- a shorted capacitor of wurtzite Ga0.67Sc0.33N (0001) between Al(111) electrodes, 8 cation planes thick, ordered alloy with zigzag chains of the rarer cation, fcc Al strained to fit the film, single domain, planes counted from the interface that the polarization points away from: r2SCAN+rVV10 (remark: not checked against measurements; an electrode reconstructed; an interface reacted) layer-resolved density of states at EF for cation layer 1 0.26 per eV per cation, layer-resolved density of states at EF for cation layer 2 0.024 per eV per cation, layer-resolved density of states at EF for cation layer 3 0.0020 per eV per cation, layer-resolved density of states at EF for cation layer 4 0.00034 per eV per cation, layer-resolved density of states at EF for cation layer 5 0.00021 per eV per cation, layer-resolved density of states at EF for cation layer 6 0.0018 per eV per cation
- adsorbate-free Mo(110) surface, ordered monolayer of the phosphonic acid C12H11O3P (R-PO(OH)2 → RPO3H* + ½ H2, R = biphenyl-4-yl), 3.58 molecules/nm², 1 per cell: BEEF-vdW on rev-vdW-DF2 geometries (remark: this kind of calculation missed its lab check; such changes were mostly too negative) WF shift vs. uncoated substrate -1.74 eV
- reaction Co(CO)3(NO)(g) + Si2H6(g) → CoSi2(s) + 3 CO(g) + 3 H2(g) + NO(g): rev-vdW-DF2 (remark: this method missed its lab check, putting depositions too far uphill) electronic energy change of the reaction, ΔE 1.96 eV, reaction Gibbs energy at 200 °C with all gaseous species at partial pressures of 1 bar -1.21 eV, reaction Gibbs energy at 300 °C with all gaseous species at partial pressures of 1 bar -1.81 eV, reaction Gibbs energy at 400 °C with all gaseous species at partial pressures of 1 bar -2.40 eV
- N vacancy near the Si₃N₄/polar-GaN interfaces, GaN(000-1)/a-Si₃N₄, N face, interface 2, 1.4 Å into a-Si₃N₄, site coordinated by 3 Si: r²SCAN (remark: one site in one model; not converged with the cell's size; the same calculation in HSE06 missed its lab check) +1/-1 CTL relative to the GaN VBM 2.13 eV
- surface-bound Al(CH₃) on aluminum-terminated Al₃Ta(110): rev-vdW-DF2 (remark: this method missed its lab check) formation energy relative to Al(s), CH₄(g) and H₂(g) 0.64 eV
- oxygen vacancy (V_O) in low-density amorphous InGaZnO₄ (ρ = 4.75 g/cm³), sample #4, 168 atoms: DD-PBE0 (remark: a learned potential made the glass; not checked against measurements; corrected for the glass's own relaxation) Em (long-range, from the deepest site), q = +2 1.59 eV
- Ni in place of one Si atom 0.6 Å below the Ni-terminated δ-Ni2Si(100) surface, indexed with b < a < c: RPBE on rescaled rev-vdW-DF2 geometries (remark: the same calculation in rev-vdW-DF2 missed its lab check on pure metals; the clean slab may be magnetic) substitution energy relative to bulk Si and ferromagnetic bulk Ni 1.99 eV
- NH₃-mediated Ge–Si bond hydrolysis in GeH₂(SiH₃)–SiH₃ (SiGe cluster model) in water, with 3 extra water molecules treated explicitly, 1 mol L⁻¹ etchant, direct pathway involving no adduct: ωB97M-V/SMD//B3LYP-D4 (remark: this method missed its lab check; no saddle was found, so a constrained structure stands in for it) electronic energy of the first transition state relative to the separated reactants (Ge-O forms, Ge-Si breaks and H transfer) 98.9 kJ/mol
- w-GaN:Sb with Sb at 4.17% of cation sites, zero pressure, one Ga₄₆Sb₂N₄₈ SQS, single-domain state: r²SCAN (remark: not checked against measurements) e31 -0.32 C m⁻², e15 -0.23 C m⁻², effective e31 of a clamped film -0.37 C m⁻²
- gas-phase reaction TiCl3(NHMe) → TiCl3 + NHMe: ωB97M(2)//PBE0-D3(BJ) (remark: not checked against measurements) DH_298 (bond dissociation enthalpy) 325.2 kJ/mol
- gas-phase dissociation GeH3(NEt2)⁺ → GeH2(NEt2)⁺ + H: ωB97M-V//ωB97X-D3(BJ) (remark: not checked against measurements) dissociation energy at 0 K 2.12 eV
- methylated a-SiO₂ (SiOCH model) with 2.8 Si-CH₃ and 1.4 OH per nm², HCOOH adsorbed, in-plane cell area 1.45 nm²: transition-state theory on HSE06-D3(BJ)//r2SCAN+rVV10 (remark: not checked against measurements; one patch of a glass that a learned potential made; the slab may have a lower form) Arrhenius desorption activation energy of the intact molecule at 250 °C 0.67 eV, lg(k_des/s⁻¹), molecular desorption, T = 150 °C 8.6, lg(k_des/s⁻¹), molecular desorption, T = 250 °C 10.2, lg(k_des/s⁻¹), molecular desorption, T = 350 °C 11.2, lg(k_des/s⁻¹), molecular desorption, T = 450 °C 11.9